Simulation summary

| crystal | method | result |
|---|---|---|
| F-43m GaAs(110) on R-3m SrCN2(01-12), fit 2 | r²SCAN+rVV10 | ideal work of separation (W_sep) 0.562 J m-2; d_min (film–substrate) 2.01 Å; interface dipole potential 1.99 eV |
| tetragonal Zr9S2(110)/cubic LaMg(110) | r²SCAN+rVV10 | ideal work of separation (W_sep) 2.26 J m-2; d_min (film–substrate) 2.82 Å; work function difference (Zr9S2 minus LaMg) 0.182 eV |